First-principles data

r2SCAN+rVV10 predicts that orthorhombic Au₄CuGa(100) surface in Cmmm, No. 65 (t_film = 8.3 Å) (remark: doubtful) has a work function Φ of 4.89 eV.